Se on O's site in wurtzite BeO (P63mc) was studied in r²SCAN, where its shortest Se–O separation, defect charge +6 equals 1.74 angstrom, its off-centre displacement of the Se atom at charge +6 equals 1.25 angstrom, its shortest Se–O separation, defect charge +4 equals 1.86 angstrom, its off-centre displacement of the Se atom at charge +4 equals 0.58 angstrom, its shortest Se–O separation, defect charge +3 equals 1.87 angstrom and its off-centre displacement of the Se atom at charge +3 equals 0.36 angstrom.